{"compound": "Os2Al3", "space_group": "I4/mmm", "system": "free-standing (110) slab, 0.88 nm thick,, 4 atomic layers, 300 K, current along [1-1-1]", "method": "PBEsol on rescaled r2SCAN geometries", "remark": "not checked against measurements", "ballistic conductance per width [G₀/nm]": 6.36, "ballistic conductance per cross-sectional area [×10¹⁵ S/m²]": 0.561, "ratio to the bulk's ballistic conductance per area": 1.81, "ratio to the bulk's conductivity (at the same constant relaxation time)": 1.34}
{"compound": "niobium disilicide (NbSi2)", "space_group": "P6_222", "system": "free-standing (0001) slab, 1.76 nm thick,, 8 atomic layers, 300 K, current along [11-20]", "method": "PBEsol on rescaled r2SCAN geometries", "remark": "not checked against measurements", "ballistic conductance per width (Fermi level shifted by -0.2 eV) [G₀/nm]": 9.21, "ballistic conductance per width (Fermi level shifted by -0.1 eV) [G₀/nm]": 9.24, "ballistic conductance per width (Fermi level shifted by +0.1 eV) [G₀/nm]": 9.92, "ballistic conductance per width (Fermi level shifted by +0.2 eV) [G₀/nm]": 9.34}
{"compound": "diplatinum silicide (Pt2Si)", "space_group": "I4/mmm", "system": "free-standing (112) slab, 1.22 nm thick,, 6 atomic layers, 300 K, current along [1-10]", "method": "PBEsol on rescaled r2SCAN geometries", "remark": "not checked against measurements", "ballistic conductance per width (Fermi level shifted by -0.2 eV) [G₀/nm]": 7.24, "ballistic conductance per width (Fermi level shifted by -0.1 eV) [G₀/nm]": 7.19, "ballistic conductance per width (Fermi level shifted by +0.1 eV) [G₀/nm]": 6.12, "ballistic conductance per width (Fermi level shifted by +0.2 eV) [G₀/nm]": 6.58}
{"compound": "cobalt (Co)", "space_group": "Fm-3m", "system": "free-standing (110) slab, 1.1 nm thick,, 9 atomic layers, 300 K, current along [1-10]", "method": "GGA-PBEsol", "remark": "not checked against measurements; a lower magnetic state may have been missed", "ballistic conductance per width (Fermi level shifted by -0.2 eV) [G₀/nm]": 19.3, "ballistic conductance per width (Fermi level shifted by -0.1 eV) [G₀/nm]": 19.8, "ballistic conductance per width (Fermi level shifted by +0.1 eV) [G₀/nm]": 20.2, "ballistic conductance per width (Fermi level shifted by +0.2 eV) [G₀/nm]": 20.3}
{"compound": "hafnium nitride (HfN)", "space_group": "Fm-3m", "system": "free-standing (100) slab, 1.8 nm thick,, 8 atomic layers, 300 K, current along [011]", "method": "r2SCAN meta-GGA", "remark": "not checked against measurements", "ballistic conductance per width (Fermi level shifted by -0.2 eV) [G₀/nm]": 22.4, "ballistic conductance per width (Fermi level shifted by -0.1 eV) [G₀/nm]": 22.5, "ballistic conductance per width (Fermi level shifted by +0.1 eV) [G₀/nm]": 22.4, "ballistic conductance per width (Fermi level shifted by +0.2 eV) [G₀/nm]": 23.2}
{"compound": "Cu", "space_group": "Fm-3m", "system": "free-standing 1.14 nm thick (110) film, 9 atomic layers, with 5.5 N atoms/nm² adsorbed in an ordered layer on the top face, 300 K, current along [001]", "method": "RPBE on rescaled r2SCAN geometries", "remark": "not checked against measurements", "ballistic conductance per width [G₀/nm]": 8.37, "ballistic conductance per cross-sectional area [×10¹⁵ S/m²]": 0.555, "ratio to the bulk's ballistic conductance per area": 0.528, "ratio to the bulk's conductivity (at the same constant relaxation time)": 0.305, "ratio to the clean film's ballistic conductance (along the same crystal direction)": 0.621}
{"compound": "purple plague (AuAl2)", "space_group": "Fm-3m", "system": "free-standing (111) slab, 0.35 nm thick,, 3 atomic layers, both faces Al-terminated and cut 0.87 Å above the next Au layer, 300 K, current along [1-21]", "method": "PBEsol + non-self-consistent spin-orbit coupling on rescaled r2SCAN geometries", "remark": "not checked against measurements", "ballistic conductance per width [G₀/nm]": 4.42, "ballistic conductance per cross-sectional area [×10¹⁵ S/m²]": 0.989, "ratio to the bulk's ballistic conductance per area": 1.43, "ratio to the bulk's conductivity (at the same constant relaxation time)": 1.51}
{"compound": "NbP", "space_group": "I41md", "system": "free-standing 1.84 nm thick (100) film, 11 atomic layers, 300 K, current along [001]", "method": "r2SCAN meta-GGA", "remark": "not checked against measurements; magnetic here, unlike the bulk, perhaps spuriously; functionals differ widely on its moments; very sensitive to the Fermi level", "ballistic conductance per width [G₀/nm]": 2.06, "ballistic conductance per cross-sectional area [×10¹⁵ S/m²]": 0.0864, "ratio to the bulk's ballistic conductance per area": 3.42, "ratio to the bulk's conductivity (at the same constant relaxation time)": 1.99, "share of the ballistic conductance in the majority spin channel [%]": 61}
{"compound": "Ta2Si", "space_group": "I4/mcm", "system": "free-standing 1.76 nm thick (101) film, 27 atomic layers, both faces Ta-terminated and cut 0.34 Å above the next Si layer, 300 K, current along [010]", "method": "RPBE on rescaled r2SCAN geometries", "remark": "not checked against measurements", "ballistic conductance per width [G₀/nm]": 4.49, "ballistic conductance per cross-sectional area [×10¹⁵ S/m²]": 0.196, "ratio to the bulk's ballistic conductance per area": 0.489, "ratio to the bulk's conductivity (at the same constant relaxation time)": 0.180}
{"compound": "niobium (Nb)", "space_group": "Im-3m", "system": "free-standing (110) slab, 0.7 nm thick,, 3 atomic layers, with 6.4 F atoms/nm² adsorbed in an ordered layer on the top face, 300 K, current along [001]", "method": "RPBE on rescaled r2SCAN geometries", "remark": "not checked against measurements", "ballistic conductance per width [G₀/nm]": 11.6, "ballistic conductance per cross-sectional area [×10¹⁵ S/m²]": 1.27, "ratio to the bulk's ballistic conductance per area": 0.672, "ratio to the bulk's conductivity (at the same constant relaxation time)": 0.602, "ratio to the clean film's ballistic conductance (along the same crystal direction)": 0.740}
{"compound": "Al3Hf", "space_group": "I4/mmm", "system": "free-standing (112) slab, 1.17 nm thick,, D022 structure, 5 atomic layers, 300 K, current along [1-10]", "method": "RPBE on rescaled r2SCAN geometries", "remark": "not checked against measurements", "ballistic conductance per width [G₀/nm]": 5.34, "ballistic conductance per cross-sectional area [×10¹⁵ S/m²]": 0.347, "ratio to the bulk's ballistic conductance per area": 0.765, "ratio to the bulk's conductivity (at the same constant relaxation time)": 0.444}
{"compound": "Mo", "space_group": "Im-3m", "system": "free-standing 1.18 nm thick (111) film, 13 atomic layers, with 5.8 N atoms/nm² adsorbed in an ordered layer on the top face, 300 K, current along [1-21]", "method": "RPBE on rescaled r2SCAN geometries", "remark": "not checked against measurements", "ballistic conductance per width [G₀/nm]": 6.61, "ballistic conductance per cross-sectional area [×10¹⁵ S/m²]": 0.430, "ratio to the bulk's ballistic conductance per area": 0.355, "ratio to the bulk's conductivity (at the same constant relaxation time)": 0.113, "ratio to the clean film's ballistic conductance (along the same crystal direction)": 0.860}
{"compound": "TaP", "space_group": "I41md", "system": "free-standing 0.57 nm thick (001) film, 4 atomic layers, unlike faces with the top one Ta-terminated, with 9 F atoms/nm² adsorbed in an ordered layer on the top face, 300 K, current along the more conductive in-plane <100> axis", "method": "r2SCAN meta-GGA", "remark": "not checked against measurements", "ballistic conductance per width (Fermi level shifted by -0.2 eV) [G₀/nm]": 6.05, "ballistic conductance per width (Fermi level shifted by -0.1 eV) [G₀/nm]": 5.56, "ballistic conductance per width (Fermi level shifted by +0.1 eV) [G₀/nm]": 6.06, "ballistic conductance per width (Fermi level shifted by +0.2 eV) [G₀/nm]": 5.28}
{"compound": "rhenium (Re)", "space_group": "P6_3/mmc", "system": "free-standing (10-10) slab, 0.72 nm thick,, 6 atomic layers, both faces Re-terminated and cut 0.80 Å above the next layer, 300 K, current along [0001]", "method": "r2SCAN meta-GGA", "remark": "not checked against measurements", "ballistic conductance per width [G₀/nm]": 9.71, "ballistic conductance per cross-sectional area [×10¹⁵ S/m²]": 1.05, "ratio to the bulk's ballistic conductance per area": 0.694, "ratio to the bulk's conductivity (at the same constant relaxation time)": 0.382}
{"compound": "Al2Sc", "space_group": "Fd-3m", "system": "free-standing (110) slab, 0.36 nm thick,, 3 atomic layers, both faces Al-terminated, 300 K, current along [001]", "method": "r2SCAN meta-GGA", "remark": "not checked against measurements; magnetic here, unlike the bulk, perhaps spuriously", "ballistic conductance per width [G₀/nm]": 2.42, "ballistic conductance per cross-sectional area [×10¹⁵ S/m²]": 0.527, "ratio to the bulk's ballistic conductance per area": 0.987, "ratio to the bulk's conductivity (at the same constant relaxation time)": 1.03, "share of the ballistic conductance in the majority spin channel [%]": 58}
{"compound": "Al3Zr", "space_group": "I4/mmm", "system": "free-standing 3.66 nm thick (001) film, D023 structure, 25 atomic layers, both faces Al-terminated and cut 2.14 Å above the next Al/Zr layer, 300 K, current along [110]", "method": "RPBE on rescaled r2SCAN geometries", "remark": "not checked against measurements", "ballistic conductance per width [G₀/nm]": 21.1, "ballistic conductance per cross-sectional area [×10¹⁵ S/m²]": 0.441, "ratio to the bulk's ballistic conductance per area": 1.04, "ratio to the bulk's conductivity (at the same constant relaxation time)": 0.962}
{"compound": "ditungsten nitride (W2N)", "space_group": "I4_1/amd", "system": "free-standing (101) slab, 0.75 nm thick,, 12 atomic layers, both faces W-terminated and cut 0.94 Å above the next N/W layer, 300 K, current along [010]", "method": "RPBE on rescaled r2SCAN geometries", "remark": "not checked against measurements; functionals differ widely on its moments", "ballistic conductance per width [G₀/nm]": 5.57, "ballistic conductance per cross-sectional area [×10¹⁵ S/m²]": 0.568, "ratio to the bulk's ballistic conductance per area": 0.643, "ratio to the bulk's conductivity (at the same constant relaxation time)": 0.456, "share of the ballistic conductance in the majority spin channel [%]": 56}
{"compound": "Nb3Al", "space_group": "Pm-3n", "system": "free-standing 0.98 nm thick (100) film, 7 atomic layers, both faces Al/Nb-terminated, 300 K, current along the more conductive in-plane <100> axis", "method": "PBEsol on rescaled r2SCAN geometries", "remark": "not checked against measurements; functionals differ widely on its moments", "ballistic conductance per width (Fermi level shifted by -0.2 eV) [G₀/nm]": 5.57, "ballistic conductance per width (Fermi level shifted by -0.1 eV) [G₀/nm]": 6.05, "ballistic conductance per width (Fermi level shifted by +0.1 eV) [G₀/nm]": 4.93, "ballistic conductance per width (Fermi level shifted by +0.2 eV) [G₀/nm]": 5.02}
{"compound": "Pt2Al3", "space_group": "P-3m1", "system": "free-standing (01-12) slab, 0.42 nm thick,, 6 atomic layers, 300 K, current along [2-1-10]", "method": "r2SCAN meta-GGA", "remark": "not checked against measurements", "ballistic conductance per width (Fermi level shifted by -0.2 eV) [G₀/nm]": 4.71, "ballistic conductance per width (Fermi level shifted by -0.1 eV) [G₀/nm]": 4.62, "ballistic conductance per width (Fermi level shifted by +0.1 eV) [G₀/nm]": 3.62, "ballistic conductance per width (Fermi level shifted by +0.2 eV) [G₀/nm]": 3.17}
{"compound": "Ni2Al3", "space_group": "P-3m1", "system": "free-standing (10-10) slab, 0.76 nm thick,, 7 atomic layers, both faces Al-terminated, 300 K, current along [0001]", "method": "RPBE on rescaled r2SCAN geometries", "remark": "not checked against measurements", "ballistic conductance per width (Fermi level shifted by -0.2 eV) [G₀/nm]": 3.41, "ballistic conductance per width (Fermi level shifted by -0.1 eV) [G₀/nm]": 3.12, "ballistic conductance per width (Fermi level shifted by +0.1 eV) [G₀/nm]": 3.49, "ballistic conductance per width (Fermi level shifted by +0.2 eV) [G₀/nm]": 3.72}
{"compound": "niobium arsenide (NbAs)", "space_group": "I4_1md", "system": "free-standing (100) slab, 0.69 nm thick,, 4 atomic layers, with 2.4 N atoms/nm² adsorbed in an ordered layer on the top face, 300 K, current along [010]", "method": "PBEsol on rescaled r2SCAN geometries", "remark": "not checked against measurements; functionals differ widely on its moments", "ballistic conductance per width (Fermi level shifted by -0.2 eV) [G₀/nm]": 2.97, "ballistic conductance per width (Fermi level shifted by -0.1 eV) [G₀/nm]": 3.14, "ballistic conductance per width (Fermi level shifted by +0.1 eV) [G₀/nm]": 1.81, "ballistic conductance per width (Fermi level shifted by +0.2 eV) [G₀/nm]": 1.75}
{"compound": "titanium disilicide (TiSi2)", "space_group": "Fddd", "system": "free-standing (010) slab, 0.62 nm thick,, with a the shortest axis and c the longest, 9 atomic layers, both faces Si-terminated and cut 0.72 Å above the next Ti layer, with 4.9 O atoms/nm² adsorbed in an ordered layer on the top face, 300 K, current along [100]", "method": "r2SCAN meta-GGA", "remark": "not checked against measurements; very sensitive to the Fermi level", "ballistic conductance per width [G₀/nm]": 1.51, "ballistic conductance per cross-sectional area [×10¹⁵ S/m²]": 0.190, "ratio to the bulk's ballistic conductance per area": 0.283, "ratio to the bulk's conductivity (at the same constant relaxation time)": 0.111, "ratio to the clean film's ballistic conductance (along the same crystal direction)": 0.376}
{"compound": "OsAl", "space_group": "Pm-3m", "system": "free-standing (100) slab, 0.75 nm thick,, 5 atomic layers, both faces Al-terminated, 300 K, current along [010]", "method": "r2SCAN meta-GGA", "remark": "not checked against measurements", "ballistic conductance per width [G₀/nm]": 5.61, "ballistic conductance per cross-sectional area [×10¹⁵ S/m²]": 0.580, "ratio to the bulk's ballistic conductance per area": 0.461, "ratio to the bulk's conductivity (at the same constant relaxation time)": 0.405}
{"compound": "tantalum arsenide (TaAs)", "space_group": "I4_1md", "system": "free-standing (001) slab, 0.59 nm thick,, 4 atomic layers, unlike faces with the top one Ta-terminated, with 8.4 O atoms/nm² adsorbed in an ordered layer on the top face, 300 K, current along the more conductive in-plane <100> axis", "method": "RPBE on rescaled r2SCAN geometries", "remark": "not checked against measurements", "ballistic conductance per width (Fermi level shifted by -0.2 eV) [G₀/nm]": 3.36, "ballistic conductance per width (Fermi level shifted by -0.1 eV) [G₀/nm]": 3.91, "ballistic conductance per width (Fermi level shifted by +0.1 eV) [G₀/nm]": 4.29, "ballistic conductance per width (Fermi level shifted by +0.2 eV) [G₀/nm]": 4.24}
{"compound": "platinum silicide (PtSi)", "space_group": "Pnma", "system": "free-standing (100) slab, 1.68 nm thick,, 24 atomic layers, both faces Si-terminated and cut 0.96 Å above the next Pt layer, 300 K, current along [010]", "method": "PBEsol on rescaled r2SCAN geometries", "remark": "not checked against measurements", "ballistic conductance per width [G₀/nm]": 7.57, "ballistic conductance per cross-sectional area [×10¹⁵ S/m²]": 0.350, "ratio to the bulk's ballistic conductance per area": 0.805, "ratio to the bulk's conductivity (at the same constant relaxation time)": 0.693}
{"compound": "MoSi2", "space_group": "I4/mmm", "system": "free-standing 1.17 nm thick (001) film, 9 atomic layers, both faces Si-terminated and cut 1.29 Å above the next Mo layer, with 9.7 N atoms/nm² adsorbed in an ordered layer on the top face, 300 K, current along [010]", "method": "PBEsol on rescaled r2SCAN geometries", "remark": "not checked against measurements", "ballistic conductance per width [G₀/nm]": 5.33, "ballistic conductance per cross-sectional area [×10¹⁵ S/m²]": 0.353, "ratio to the bulk's ballistic conductance per area": 3.00, "ratio to the bulk's conductivity (at the same constant relaxation time)": 1.81, "ratio to the clean film's ballistic conductance (along the same crystal direction)": 1.40}
{"compound": "PtAl", "space_group": "P2_13", "system": "free-standing (100) slab, 0.73 nm thick,, 6 atomic layers, both faces Al/Pt-terminated and cut 0.92 Å above the next Al/Pt layer, with 4.2 N atoms/nm² adsorbed in an ordered layer on the top face, 300 K, current along the more conductive in-plane <100> axis", "method": "RPBE on rescaled r2SCAN geometries", "remark": "not checked against measurements", "ballistic conductance per width (Fermi level shifted by -0.2 eV) [G₀/nm]": 3.18, "ballistic conductance per width (Fermi level shifted by -0.1 eV) [G₀/nm]": 3.02, "ballistic conductance per width (Fermi level shifted by +0.1 eV) [G₀/nm]": 3.70, "ballistic conductance per width (Fermi level shifted by +0.2 eV) [G₀/nm]": 2.91}
{"compound": "ScAl", "space_group": "Pm-3m", "system": "free-standing 3.1 nm thick (110) film, 13 atomic layers, 300 K, current along [1-10]", "method": "PBEsol on rescaled r2SCAN geometries", "remark": "not checked against measurements", "ballistic conductance per width (Fermi level shifted by -0.2 eV) [G₀/nm]": 14.8, "ballistic conductance per width (Fermi level shifted by -0.1 eV) [G₀/nm]": 14.7, "ballistic conductance per width (Fermi level shifted by +0.1 eV) [G₀/nm]": 14.5, "ballistic conductance per width (Fermi level shifted by +0.2 eV) [G₀/nm]": 15.6}
{"compound": "zirconium disilicide (ZrSi2)", "space_group": "Cmcm", "system": "free-standing (010) slab, 4.71 nm thick,, 31 atomic layers, both faces Si-terminated and cut 2.14 Å above the next Zr layer, 300 K, current along [001]", "method": "RPBE on rescaled r2SCAN geometries", "remark": "not checked against measurements", "ballistic conductance per width (Fermi level shifted by -0.2 eV) [G₀/nm]": 21.7, "ballistic conductance per width (Fermi level shifted by -0.1 eV) [G₀/nm]": 23.2, "ballistic conductance per width (Fermi level shifted by +0.1 eV) [G₀/nm]": 24.3, "ballistic conductance per width (Fermi level shifted by +0.2 eV) [G₀/nm]": 26.1}
{"compound": "Al3Ir", "space_group": "P6_3/mmc", "system": "free-standing (11-20) slab, 1.07 nm thick,, 5 atomic layers, 300 K, current along [0001]", "method": "r2SCAN meta-GGA", "remark": "not checked against measurements", "ballistic conductance per width [G₀/nm]": 3.40, "ballistic conductance per cross-sectional area [×10¹⁵ S/m²]": 0.247, "ratio to the bulk's ballistic conductance per area": 0.741, "ratio to the bulk's conductivity (at the same constant relaxation time)": 0.597}
{"compound": "Al3Ti", "space_group": "I4/mmm", "system": "free-standing 1.13 nm thick (101) film, D022 structure, 13 atomic layers, both faces Al-terminated and cut 0.87 Å above the next Al layer, 300 K, current along [010]", "method": "RPBE on rescaled r2SCAN geometries", "remark": "not checked against measurements", "ballistic conductance per width [G₀/nm]": 6.00, "ballistic conductance per cross-sectional area [×10¹⁵ S/m²]": 0.405, "ratio to the bulk's ballistic conductance per area": 0.754, "ratio to the bulk's conductivity (at the same constant relaxation time)": 0.610}
{"compound": "gold (Au)", "space_group": "Fm-3m", "system": "free-standing (111) slab, 1.19 nm thick,, 5 atomic layers, with 6.8 F atoms/nm² adsorbed in an ordered layer on the top face, 300 K, current along [10-1]", "method": "PBEsol + non-self-consistent spin-orbit coupling on rescaled r2SCAN geometries", "remark": "not checked against measurements", "ballistic conductance per width (Fermi level shifted by -0.2 eV) [G₀/nm]": 9.74, "ballistic conductance per width (Fermi level shifted by -0.1 eV) [G₀/nm]": 9.42, "ballistic conductance per width (Fermi level shifted by +0.1 eV) [G₀/nm]": 9.82, "ballistic conductance per width (Fermi level shifted by +0.2 eV) [G₀/nm]": 10.0}